Within r2SCAN+rVV10, HfZr₃N₄ in No. 221 is found to have a density of 8.89 g/cm³, a cohesive energy of 7.48 eV/atom and a states at Fermi level of 0.319 per eV per atom.
AgMgCl₃ in No. 148 was studied in r2SCAN+rVV10, where its density equals 3.62 g/cm³, its energy above competing phases equals 18 meV/atom and its cohesive energy equals 3.37 eV/atom.
As measured, Mg2SiO4 (Pnma) has a density of 3.22 g/cm³ (olivine). forsterite (Mg₂SiO₄) in No. 62 was studied in r²SCAN, where its density equals 3.25 g/cm³, its energy above competing phases equals -27 meV/atom and its cohesive energy equals 5.85 eV/atom.
FeSn₁₅Te₁₆ in No. 42 was studied in r2SCAN+rVV10, where its density equals 6.46 g/cm³, its energy above competing phases equals 29 meV/atom, its cohesive energy equals 3.27 eV/atom and its states at Fermi level equals 0.00 per eV per atom.
Within GGA-PBEsol, Sc₂RuSi₂ in No. 12 is found to have a density of 4.89 g/cm³, an energy above competing phases of 13 meV/atom and a states at Fermi level of 0.65 per eV per atom.
Sc₂BiTe in No. 57 was studied in r2SCAN+rVV10, where its density equals 6.71 g/cm³, its energy above competing phases equals -16 meV/atom, its cohesive energy equals 4.50 eV/atom and its states at Fermi level equals 0.49 per eV per atom.
Within r2SCAN+rVV10, Y₄CS₃ in No. 65 is found to have a density of 4.82 g/cm³, a cohesive energy of 6.27 eV/atom and a states at Fermi level of 0.26 per eV per atom.
In the lab, MnO2 (I4/m) shows a density of 4.21 g/cm³ (α). Within r2SCAN+U+rVV10, MnO₂ in No. 87 is found to have a density of 4.31 g/cm³ and an energy above competing phases of 31 meV/atom.
Experiment gives Ca3Al2O6 (cubic, Pa-3) a density of 3.02 g/cm³. Within r²SCAN, Ca₃Al₂O₆ in No. 1 is found to have a density of 2.72 g/cm³, an energy above competing phases of 123 meV/atom and a cohesive energy of 5.94 eV/atom.
When ZrAl3 (I4/mmm) is measured, the density is 4.098 g/cm³ (X-ray density). D023 ZrAl3 in I4/mmm was studied in r²SCAN, where its density equals 4.15 g/cm³, its energy above competing phases equals -70 meV/atom, its cohesive energy equals 4.64 eV/atom and its states at Fermi level equals 0.24 per eV per atom.
Sr₂NiGa in No. 38 was studied in r²SCAN, where its density equals 4.40 g/cm³, its energy above competing phases equals 69 meV/atom, its cohesive energy equals 3.01 eV/atom and its states at Fermi level equals 0.67 per eV per atom.
ZrNi5B2 in C2/m was studied in r²SCAN, where its density equals 8.00 g/cm³, its energy above competing phases equals 186 meV/atom, its cohesive energy equals 5.47 eV/atom and its states at Fermi level equals 0.50 per eV per atom.
PbTiO₄ in No. 85 was studied in r2SCAN+rVV10, where its density equals 5.88 g/cm³, its energy above competing phases equals 156 meV/atom and its cohesive energy equals 5.28 eV/atom.
Mg₃Au₂Sn in No. 123 was studied in r²SCAN, where its density equals 8.30 g/cm³, its energy above competing phases equals 56 meV/atom, its cohesive energy equals 2.98 eV/atom and its states at Fermi level equals 0.30 per eV per atom.
Within r²SCAN, NaBa3Ir2O9 in P63/mmc is found to have a density of 7.38 g/cm³, an energy above competing phases of -36 meV/atom and a cohesive energy of 5.10 eV/atom.
MgGa₂GeN₄ in No. 31 was studied in r2SCAN+rVV10, where its density equals 5.27 g/cm³, its energy above competing phases equals 4 meV/atom and its cohesive energy equals 4.62 eV/atom.
Within r²SCAN, LaTiO2N in I212121 is found to have a density of 6.29 g/cm³, an energy above competing phases of -3 meV/atom and a cohesive energy of 6.80 eV/atom.
Ti4C2O in C2/m was studied in r²SCAN, where its density equals 4.85 g/cm³, its energy above competing phases equals 87 meV/atom, its cohesive energy equals 6.66 eV/atom and its states at Fermi level equals 0.41 per eV per atom.
Ca3MoO6 in P21/c was studied in r²SCAN, where its density equals 4.06 g/cm³, its energy above competing phases equals 8 meV/atom and its cohesive energy equals 5.82 eV/atom.
Ca₂Au₆Ge₃ in No. 189 was studied in r²SCAN, where its density equals 10.79 g/cm³, its energy above competing phases equals 26 meV/atom, its cohesive energy equals 3.75 eV/atom and its states at Fermi level equals 0.40 per eV per atom.
Within r²SCAN, BaY₄Si₅O₁₇ in No. 11 is found to have a density of 4.16 g/cm³, an energy above competing phases of 0 meV/atom and a cohesive energy of 6.81 eV/atom.
Within r²SCAN, Wadsley–Roth Nb₉VO₂₅ is found to have a density of 4.49 g/cm³, an energy above competing phases of -8 meV/atom and a cohesive energy of 6.68 eV/atom.
Within r2SCANh, FeGa7Al24N32 in Cm is found to have a density of 4.02 g/cm³ and an energy above competing phases of 11 meV/atom.
Within r²SCAN, BaHf(BO₃)₂ in No. 167 is found to have a density of 5.53 g/cm³, an energy above competing phases of -40 meV/atom and a cohesive energy of 6.99 eV/atom.
Experiment gives Ba2ZnS3 (Pnma) a density of 4.5 g/cm³ (orthorhombic, experimental). Ba₂ZnS₃ in No. 62 was studied in r2SCAN+rVV10, where its density equals 4.57 g/cm³, its energy above competing phases equals -26 meV/atom and its cohesive energy equals 4.54 eV/atom.
Within r²SCAN, Lu₃Pt₄ in No. 148 is found to have a density of 16.04 g/cm³, an energy above competing phases of -5 meV/atom, a cohesive energy of 6.43 eV/atom and a states at Fermi level of 0.33 per eV per atom.
Experiment gives Cu2ZnSiS4 (β, orthorhombic) a density of 3.981 g/cm³ (180 K, X-ray density). Cu2ZnSiS4 in Pc was studied in r²SCAN, where its density equals 4.04 g/cm³, its energy above competing phases equals -17 meV/atom and its cohesive energy equals 3.90 eV/atom.
Within r²SCAN, Hf₂NiAsP in No. 194 is found to have a density of 10.67 g/cm³, an energy above competing phases of 7 meV/atom, a cohesive energy of 5.88 eV/atom and a states at Fermi level of 0.17 per eV per atom.
SrGe₇N₁₀ in No. 7 was studied in r²SCAN, where its density equals 4.88 g/cm³, its energy above competing phases equals 35 meV/atom and its cohesive energy equals 4.53 eV/atom.
Sc2C in P-3m1 was studied in r²SCAN, where its density equals 3.13 g/cm³, its energy above competing phases equals 26 meV/atom, its cohesive energy equals 5.78 eV/atom and its states at Fermi level equals 0.44 per eV per atom.
KTbPdO₃ in No. 12 was studied in r²SCAN, where its density equals 6.57 g/cm³ and its energy above competing phases equals 15 meV/atom.
Within r²SCAN, Ti₅TaC₆ in No. 12 is found to have a density of 6.61 g/cm³, an energy above competing phases of -3 meV/atom, a cohesive energy of 7.40 eV/atom and a states at Fermi level of 0.18 per eV per atom.